Computed values

Q: What does HSE06 on r2SCAN geometries give for an O atom (bonded to 2 In, 1 Ga and 1 Zn; 3.15 Å from the defect) at an O vacancy (charge +2; the missing O was bonded to 1 In, 1 Ga and 2 Zn; nearest metals Zn at 2.3 Å, Zn at 2.3 Å, Ga at 2.9 Å, Ga at 3.2 Å and In at 3.7 Å) in amorphous In-Ga-Zn oxide (In:Ga:Zn = 4:2:3) (remark: such values missed their lab check; a learned potential made the glass; includes a lasting rearrangement of the glass)?
A: The electric quadrupole coupling constant C_Q of the O-17 nucleus is -3.51 MHz.

Q: What does HSE06 give for carbon interstitial embedded in the layer of an unsupported 1T-SnS2 monolayer (remark: such values missed their lab check)?
A: The double donor level (2+/1+) above Ev is 1.31 eV, the double donor level (2+/1+) below Ec is 1.22 eV and the ε(+2/+1) vs. vacuum is -6.13 eV.

Task: estimate the CCSD(T)//PBE0-D3(BJ) result for the gas-phase reaction Sb(NMe2)3 → SbH(NMe2)2 + MeN=CH2 (remark: not checked against measurements).
Answer: ΔH_rxn at 298 K 107.0 kJ mol⁻¹

Task: estimate the HSE06-D3(BJ)//r2SCAN+rVV10 result for a full inhibitor layer of butyltrihydroxysilane (bound by Si(nBu)(OH)3 + H* → SiC4H11O2* + H2O) on amorphous SiO2 film surface with an areal OH density of 4.1/nm² (2.8 molecules per nm² in a 1.45 nm² surface cell) (remark: r2SCAN+rVV10 missed its lab check on layers' densities and losses; one patch of a glass that a learned potential made; the slab has a lower form).
Answer: total reaction energy of the layer divided by its number of molecules -0.91 eV and adsorption reaction energy of the weakest-bound molecule in the layer (negative = exothermic) -1.01 eV

Q: What does DD-PBE0 on r2SCAN+rVV10 geometries give for perovskite SrHfO3 with 1 Ga for Hf and 1 Ta for Hf in 8 formula units (lowest arrangement found, stress-free, space group P-1) (remark: not checked against measurements)?
A: The computed bandgap energy is 5.57 eV.

Task: estimate the harmonic transition-state theory on optB88-vdW//rev-vdW-DF2 result for SiH2F2_ad → SiH2F_ad + F_ad on δ-Ni2Si (100) (Ni-terminated, axes b < a < c) (remark: the same calculation in rev-vdW-DF2 missed its lab check on barriers; it probably has a faster way to split).
Answer: log₁₀ of the forward rate constant kf (s⁻¹) at 200 °C 1.7, log₁₀ of the forward rate constant kf (s⁻¹) at 300 °C 3.6, log₁₀ of the forward rate constant kf (s⁻¹) at 400 °C 4.9, log10(k_rev/s⁻¹) at 300 °C, per site at unit coverages 7.7 and log10 of the reactive uptake coefficient per gas-surface collision at T = 300 °C 0.0

Q: What does rev-vdW-DF2 give for C on Se's site in free-standing monolayer 1T-SnSe2 (remark: depends on the cell's size; the same atoms are lower as another defect; a lower bound, as the guest's own compounds aren't counted; not checked against measurements)?
A: The E_f(q=0) under Sn-rich conditions with graphite as the C reference is 3.47 eV and the E_f(q=0) under Se-rich conditions with graphite as the C reference is 3.88 eV.

Q: What does HISS give for an O vacancy binding two H atoms in amorphous In-Ga-Zn-O (In:Ga:Zn = 5:1:3) (6 potential electron traps sampled, Fermi level at the conduction band bottom) (remark: a learned potential made the glass; not checked against measurements)?
A: The proportion of sites with a stable charge of +2 is 100 %.

Task: estimate the r2SCAN+rVV10 result for the reaction Hf* + 4 F* + 3 CH4(g) → HfF(CH3)3(g) + 3 HF(g) at the added Hf atom (originally bonded to 6 F) on (100) surface of HfF4 with one extra HfF4 unit (surface unit cell of 1.52 nm²) (remark: this method missed its lab check on which materials etch).
Answer: overall ΔE per removed atom 9.35 eV

Task: estimate the rev-vdW-DF2 on r2SCAN+rVV10 geometries result for one triplet O2 molecule in amorphous HfSiO4 network (site: one cell's bottleneck, ring: 2 Hf, 6 Si, 8 O, center to nearest atom of undisturbed glass: 1.45 Å, shortest contact: O–O 2.42 Å) (remark: not checked against measurements; a learned potential made the glass; bonds of the glass change; the search can miss sites where the gas takes an electron or reacts).
Answer: bottleneck energy of the easiest permeation path through the glass, relative to the permeant in vacuum 0.82 eV and migration energy Em (deepest site to the peak of the lowest-barrier path across the glass) 1.09 eV

Q: What does LAK on r2SCAN geometries give for an H atom (neighbours Ga at 1.66 Å (which has 3 O), Ga at 1.78 Å (4 O); nearest O at 2.56 and 2.57 Å) at an O vacancy holding one H (charge 0; as H on metal; the missing O was bonded to 3 Ga; nearest metals Ga at 1.7 Å, Ga at 1.8 Å, Ga at 2.4 Å, Ga at 3.4 Å and Ga at 3.7 Å) in amorphous Ga-Zn oxide (Ga:Zn = 5:1) (remark: not checked against measurements; a learned potential made the glass; this form is never the stable one in HSE06)?
A: The A_iso(¹H) is 2.4 MHz, the smallest-magnitude principal value of the ¹H hyperfine tensor is 1.3 MHz, the second-strongest principal hyperfine coupling to the hydrogen-1 nucleus is 1.5 MHz and the strongest principal hyperfine coupling to the hydrogen-1 nucleus is 4.4 MHz.

Task: estimate the r²SCAN result for an In atom (with a share of the trapped electrons; neighbours O at 2.12, 2.18, 2.34 and 2.49 Å; nearest metal In at 2.79 Å; 3.41 Å from the defect) at interstitial H (charge -1; as a hydroxyl; nearest metals Ga at 2.4 Å, In at 2.4 Å, Ga at 2.4 Å, In at 2.7 Å and Ga at 2.7 Å) in indium gallium oxide (amorphous, 2 In per 1 Ga) (remark: not checked against measurements; a learned potential made the glass; the structure isn't a minimum in HSE06; metals trap two of the electrons, and in HSE06 such forms are almost never as stable as charge +1; without the cell's charged background, about 0.2 eV higher per unit of positive charge; with the core hole its sign may differ).
Answer: initial-state contribution to the In 1s binding energy shift from the average over In atoms in the defect-free film 0.41 eV and ΔEB(In 1s, initial state) with respect to the same site in the defect-free cell -0.23 eV

Q: What does HSE06 give for an undercoordinated C atom with three Si neighbours near the interface of 4H-SiC/SiO2 on the polar faces of the 4H-SiC (0.8 Å into the 4H-SiC from interface 2, the C face, (000-1), of 4H-SiC against SiO2, total charge 0, reaction: C-H + H2O → C-OH + H2) (remark: one path at one site in one model; an end point may not be fully relaxed; the path dips below its end; not checked against measurements)?
A: The reaction energy is 2.33 eV.

Task: estimate the ωB97M-V//ωB97X-D3(BJ) result for the InF2 + CH3F abstraction channel of the gas-phase InF3 + CH3 reaction (remark: this method missed its lab check on activation energies).
Answer: activation enthalpy at 298 K relative to the separated reactants on the doublet surface 67.0 kJ mol⁻¹

Task: estimate the r²SCAN result for an O atom (bonded to 2 In and 1 Zn; 3.16 Å from the defect) at interstitial H (charge -1; as a hydroxyl; nearest metals In at 2.5 Å, Zn at 2.5 Å, In at 2.6 Å, In at 2.6 Å and Zn at 2.7 Å) in amorphous In-Ga-Zn-O (In:Ga:Zn = 2:1:1) (remark: such values missed their lab check; a learned potential made the glass; metals trap two of the electrons, and in HSE06 such forms are almost never as stable as charge +1).
Answer: electric quadrupole coupling constant C_Q of the O-17 nucleus 3.97 MHz and η (EFG) 0.59

Task: estimate the HSE06 on r2SCAN+rVV10 geometries result for the AbA CaC AbA BcB stacking configuration of 4-layer WSe2 (anion positions in capital letters, lowest atomic plane first) (remark: not checked against measurements).
Answer: fraction of the CBM probability density in layer 1 from the bottom 16 %, fraction of the CBM probability density in layer 2 from the bottom 44 %, fraction of the CBM probability density in layer 3 from the bottom 31 % and fraction of the CBM probability density in layer 4 from the bottom 9 %

Task: estimate the PBEsol on rescaled r2SCAN geometries result for a free-standing (111) slab, 0.62 nm thick, of cubic nickel disilicide [Fm-3m, #225] (6-atomic-layer slab, both surfaces Si-terminated, unrelaxed spacing of 0.78 Å to the subsurface Ni layer, ordered O adlayer (8 atoms/nm²) on the top surface, T = 300 K, transport along [10-1]) (remark: not checked against measurements).
Answer: ballistic conductance per unit width G/W 3.54 G₀/nm, ballistic electrical conductance divided by cross-section area 0.441 ×10¹⁵ S/m², ballistic conductance per unit area normalised by its bulk value 0.755 and conductivity ratio σ/σ_bulk assuming equal, constant relaxation times 0.689

Task: estimate the DD-PBE0 on HSE06 geometries result for the V_Al defect in θ-aluminum(III) oxide (charge +2, spin 3/2, on the Al site with 4 O at a mean 1.77 Å, about C1 symmetry, nucleus: O with 3 Al at 1.80 to 1.96 Å, 2.98 Å from the atom with the most spin) (remark: a lower, rearranged state exists; the state is in doubt; the ground state is unsure).
Answer: isotropic part of the ¹⁷O hyperfine tensor -16.5 MHz, anisotropic part b of the ¹⁷O hyperfine interaction (A∥ = a_iso + 2b) -28.7 MHz, ¹⁷O quadrupolar coupling constant CQ -7.62 MHz and N↑ − N↓ in the atom's Voronoi cell 0.522 electrons

Task: estimate the HSE06-D3(BJ)//r2SCAN+rVV10 result for the etch step (*Si)3Si• + CH2F2(g) → (*Si)3SiF + CH2F(g) (the dangling bond taking F from CH2F2) on H-terminated Si(111) (one H per surface Si atom) (1.15 nm² supercell) (remark: not checked against measurements).
Answer: reactant adsorption energy (negative if bound) -0.17 eV, energy of the separated products relative to the separated reactants -0.47 eV, E(adsorbed products) − E(separated reactants) -0.62 eV and desorption energy E_des of the volatile product 0.15 eV

Task: estimate the r2SCAN on r2SCAN+rVV10 geometries result for a Mo atom (in MoO2; bonded to 2 O, and to 3 O of the surface) of the adsorbed product of the step MoO2Cl* → MoO2* + Cl* (earlier: MoO2Cl2 dissociates at its bond to Cl) on unfunctionalized (10-10) face of ZnO in the wurtzite structure (adsorbed at an areal density of 0.75/nm²) (remark: the product may have lower forms).
Answer: initial-state Bader charge of Mo (no core hole) 2.64 e

Task: estimate the r2SCAN+rVV10//rev-vdW-DF2 result for atomic O adsorbed on Rh(111) precovered with 1.3 (Cp) per nm² (1.57 nm² cell) (remark: the same calculation in rev-vdW-DF2 missed its lab check on clean surfaces; the slab's lower magnetic state isn't used).
Answer: ΔEf [H2O(g)/H2(g) reference] 0.17 eV

Task: estimate the r2SCAN-D4//ωB97X-D3(BJ) result for the gas-phase dissociative electron attachment e⁻ + GaMe2(CH2tBu) → GaMe2 + CH2tBu⁻ (remark: not checked against measurements).
Answer: Eth (thermochemical, 0 K) 2.90 eV

Q: What does LC-ωPBE-D3(BJ)/SMD//B3LYP-D4 give for the scission of the Si-N bond of Si(NH2)2F-NHSiH3 (a Si3N4 model cluster) by OH⁻ in aqueous solution (explicit solvation by 4 further H2O, 1 mol dm⁻³ etchant, associative mechanism as an alternative to the lowest route found) (remark: this method missed its lab check; ωB97M-V's Si-N barriers are far below those from measured etch rates)?
A: The Gibbs free energy barrier at 25 °C (largest rise from the reactants or any preceding minimum) is 59.8 kJ mol⁻¹.

Task: estimate the LDA result for rock-salt Al0.67Sc0.33N doped with 4.17 at.% B (cation basis) (cell and ions relaxed to zero stress, single Al30Sc16B2N48 SQS cell) (remark: the same calculation in HSE06 missed its lab check).
Answer: computed bandgap energy (counting any defect levels) 1.38 eV

Task: estimate the r²SCAN result for an O atom (bonded to 2 In and 1 Ga; 3.73 Å from the defect) at an O vacancy holding one H (charge -1; as H on metal; the missing O was bonded to 2 In and 1 Ga; nearest metals Ga at 1.9 Å, In at 2.2 Å, In at 2.5 Å, In at 3.5 Å and In at 3.7 Å) in amorphous In-Ga-Zn oxide (In:Ga:Zn = 3:1:1) (remark: not checked against measurements; a learned potential made the glass; it may ionize in a larger cell; metals trap two of the electrons, and in HSE06 such forms are almost never as stable as charge +1; without the cell's charged background, about 0.2 eV higher per unit of positive charge; with the core hole its sign may differ).
Answer: initial-state contribution to the O 1s binding energy shift from the average over O atoms in the defect-free film -0.27 eV and ΔEB(O 1s, initial state) with respect to the same site in the defect-free cell -0.22 eV

Task: estimate the CCSD(T)//PBE0-D3(BJ) result for the gas-phase reaction PH2(NiPr2) → PH + HNiPr2 (remark: not checked against measurements).
Answer: ΔH_rxn at 298 K 189.9 kJ mol⁻¹

Task: estimate the ωB97M(2)//PBE0-D3(BJ) result for the gas-phase reaction cyclo[C(CH3)(SiI3)CHCHCHCH] → cyclo[C(CH2)CHCHCHCH] + SiHI3 (remark: not checked against measurements).
Answer: ΔrH(298 K) 145.4 kJ mol⁻¹

Task: estimate the transition-state theory on r2SCAN+rVV10 result for the reaction Mo(CO)6 → Mo(CO)5* + CO* at a full inhibitor layer of N,N-dimethylaniline (bound by PhNMe2 → C8H10N* + ½ H2; 2.0 per nm²) on clean W(110) (cell footprint 1.48 nm², gas pressure set to 10 Pa) (remark: not checked against measurements; with estimated vibrations).
Answer: kB T² d ln k/dT for the reaction from the adsorbed state at 250 °C 0.51 eV, log10 of the pre-exponential factor for the reaction from the adsorbed state in s⁻¹ at 250 °C 13.1, log10 of the first-order rate constant for reaction of the adsorbed species, in s⁻¹, at 250 °C 8.2, common logarithm of the rate coefficient for the reverse process (per second) at 250 °C -7.3 and log10 of the reactive sticking probability at 250 °C -5.8

Task: estimate the PBEsol on r2SCAN geometries result for slip by 1/2[1-10] on (111) in Cu3Au [Pm-3m] (between atomic planes 2.12 Å apart, under 2% tensile biaxial strain in the plane) (remark: not checked against measurements).
Answer: γ_usf, relaxed parallel as well as perpendicular to the slip plane 332 mJ/m²

Q: What does HSE06 give for the Li_i defect in monoclinic zirconium(IV) oxide [P21/c, #14] (remark: this charge state isn't settled)?
A: The distance between Li and its nearest neighbor O in the +1 charge state is 1.80 Å and the distance between Li and its nearest neighbor O in the -1 charge state is 1.82 Å.

Q: What does ωB97M-V//r2SCAN+rVV10 give for the reaction HfI* + F* + HI(g) → HfI2* + HF(g) at a top Hf atom (originally bonded to 5 F and 1 O) on a-HfO2 with 6.7 F/nm² (surface unit cell of 1.19 nm²) (remark: not checked against measurements; a state may be metastable; one patch of a glass that a learned potential made; the surface is metastable, as it has a lower form)?
A: The energy of reaction for ligand uptake is 0.40 eV.

Task: estimate the r2SCAN with half a core hole result for an O atom (neighbours In at 2.10 Å (which has 5 O), In at 2.21 Å (6 O), In at 2.21 Å (6 O); 2.48 Å from the defect) at an O vacancy (charge +2; the missing O was bonded to 3 In; nearest metals In at 2.5 Å, In at 2.7 Å, In at 2.8 Å, In at 2.9 Å and In at 3.6 Å) in amorphous form of In2O3 (broadened by 1 eV, energy scale aligned to the experimental peak of ZnO) (remark: not checked against measurements; a learned potential made the glass).
Answer: O K-edge XANES peak height (absolute cross section, peak 1 of 3) 1.03 Mb, peak absorption cross section at the oxygen K edge (2nd peak out of 3) 0.97 Mb and O K-edge XANES intensity at the top of peak 3 of 3 (as a cross section) 0.49 Mb